Calculations on Zn substituting for Al in Ti2Pd9Al (P4/mmm) (1 in 4) with r²SCAN+SOC (remark: doubtful: it includes the strain energy of another functional's geometry) yield an energy of substitution of 1.1 eV.
Calculations on intermetallic Ta3W2Mo (11-20) (P3m1) (film 9.1 angstroms in thickness) with PBEsol (remark: doubtful) yield a N(E) within ~0.2 eV of EF of 0.792 states/eV per atom.
With PBEsol, we obtain for a neutral vacant Nb site (VNb) in intermetallic Nb3W (R-3m) (32-atom simulation cell, Nb-rich chemical potentials) a formation energy of 3.1 eV.
Calculations on Nb3MoAl4 (I4mm) with HSE06 yield a bulk modulus of 148 GPa.
With N12, we obtain for the (110) surface of Ru5GeSi4 (P4/mmm) (4.1 Å film) (remark: doubtful: it includes the strain energy of another functional's geometry) a γ_surf of 2.0 J m⁻².
With AM05, we obtain for Nb substituting for Ti (NbTi) in K2TiAs2 (potassium titanium arsenide) (Ibam) (site fraction 1/6) a total magnetization of the cell of 1 μB and a maximum site-projected spin moment of 0.347 μB.
Calculations on Zn2SnGeW2O12 (P-3) with r2SCAN yield an alloy formation enthalpy from the P-31c parent compounds ZnSnWO6 and ZnGeWO6 of -0.273 meV/atom.
Calculations on the (010) surface of MgAg5Ga6 (C2/m) (13.2 Å film) with r2SCAN yield a N(E) within ~0.2 eV of EF of 0.340 states/eV per atom.
With mBJ, we obtain for YScAlInN4 (Cm) a computed largest spacing between adjacent energy levels near the Fermi level of 2.219 eV and a computed occupied-unoccupied gap of 2.219 eV.
Calculations on intermetallic BaRh2Zn (R3m) with r²SCAN+SOC yield a formation energy of -0.3 eV/atom.
Calculations on intermetallic Fe2Ir3 (R-3m) with PBEsol (remark: without LO-TO splitting) yield a maximum zone-center phonon frequency (no LO-TO splitting) of 296 cm⁻¹.
With PBEsol, we obtain for a neutral vacant Sc site (VSc) (site 2 of 2) in Sc2InGaO6 (scandium indium gallium oxide) (R3) (40 atoms/cell) a total magnetization of the cell of 3 μB and a maximum site-projected spin moment of 0.384 μB.
With r2SCAN, we obtain for the (11-20) surface of Zr6AlN (R-3) (12.6 Å film) a N(E) within ~0.2 eV of EF of 0.969 states/eV per atom.
With vdW-DF2, we obtain for In substituting for Ge (InGe) in GeO2 (germania) (Pnma) (site fraction 1/8) a computed largest spacing between adjacent energy levels near the Fermi level of 2.267 eV and a computed occupied-unoccupied gap of 0.000 eV. In experiments on undoped GeO2 (amorphous), the optical gap is 5.6 eV (absorption edge, fused glass).
Calculations on the (110) surface of Cr2Ta2C3 (C2/m) (8.6 Å film) with r2SCAN yield a work function Φ of 3.3 eV.
Calculations on the (100) surface of TaAlB (Cmcm) (8.2 Å film) with HISS yield a work function Φ of 4.6 eV.
Calculations on Cd substituting for Al (CdAl) in Ga6AlAs5Sb2 (R3m) (site fraction 1/4) with r2SCAN yield a lattice parameter a of 4.101 angstrom, a unit-cell edge length c of 71.01 angstrom, an average nearest-neighbor distance at the 4-coordinate dopant site of 2.716 angstrom and a volume change per atom of 0.252 %.
Calculations on InGa5Al2P8 (indium gallium aluminum phosphide) (Pm) with PBEsol yield a computed largest spacing between adjacent energy levels near the Fermi level of 1.335 eV and a computed occupied-unoccupied gap of 1.335 eV.
Calculations on intermetallic Ti2TaIr (110) (P4/mmm) (film 8.7 angstroms in thickness) with HSE03 yield a N(E) within ~0.2 eV of EF of 0.664 states/eV per atom.
Calculations on the (11-20) surface plane of SrPtSb (strontium platinum antimonide) (P-6m2) (film 11.3 angstroms in thickness) with MS-B86bl yield a work function Φ of 3.6 eV.
With r²SCAN+SOC, we obtain for In substituting for Mg (InMg) in intermetallic Ba2SrMg (P4/mmm) (site fraction 1/8) (remark: doubtful: it includes the strain energy of another functional's geometry) an energy of substitution of -1.1 eV.
With r2SCAN, we obtain for TaNb5W4Mo2 (I4mm) a D_calc of 12.98 g cm⁻³, a mean NN distance of 2.788 angstrom, a lattice parameter a of 4.557 angstrom, a unit-cell edge length c of 19.38 angstrom, a Ta–neighbour distance averaged over the 8 closest atoms of 2.794 angstrom and a Nb–neighbour distance averaged over the 8 closest atoms of 2.793 angstrom.
Calculations on Cs3H2F (001) (Immm) (film 6.5 angstroms in thickness) with r²SCAN+D3(BJ)-ATM yield a conduction band minimum below the vacuum level of 0.6 eV.
With PBEsol, we obtain for FePt2Au (R-3m) a net spin moment of 0.9 μ_B/atom.
Calculations on A-type yttria (10-11) (film 22.1 angstroms in thickness) with OFR2 yield a conduction band minimum below the vacuum level of 1.2 eV. When Y2O3 (Ia-3) is measured, the electron affinity is 1.84 eV.
Calculations on InGaZnO4 (IGZO) (R3m) with PBEsol yield a computed Eg of 1.1 eV. Experimentally, InGaZnO4 (R-3m) has a band gap of 3.5 eV (single crystal).
With PBEsol, we obtain for Sn substituting for Ga in D03 Fe3Ga (Fm-3m) (12.5% Sn) a N(E) within ~0.4 eV of EF of 0.956 states/eV per atom, a spin polarisation in the vicinity of the Fermi level of -26.28 %, a total magnetization of the cell of 46.85 μB and a maximum site-projected spin moment of 2.460 μB.
Calculations on the (100) surface plane of Rb4IrO4 (rubidium iridium oxide) (I4/m) (film 12.2 angstroms in thickness) with r²SCAN+D3(BJ)-ATM (remark: not the ground state; doubtful: it includes the strain energy of another functional's geometry) yield a γ_surf of 0.6 J m⁻².
Calculations on a neutral vacant Al site (VAl) in intermetallic Ti2ZnAl (P4/mmm) (32 atoms/cell) with PBEsol yield a N(E) within ~0.4 eV of EF of 0.983 states/eV per atom.
Calculations on neutral antisite Mo on the Nb sublattice (MoNb) in intermetallic NbMo7 (R-3m) (32-atom simulation cell, Mo-rich chemical potentials) with PET-MAD-S 1.6 (machine-learned potential) yield a formation energy of 0.0 eV.
Calculations on SrBeSbH (11-20) (P3m1) (film 4.2 angstroms in thickness) with PBEsol yield a γ_surf of 0.8 J m⁻².
With HSE06, we obtain for Ba2Mn3As2O2 (100) (I4/mmm) (film 7.8 angstroms in thickness) (remark: not the ground state) a computed Eg of 0.0 eV.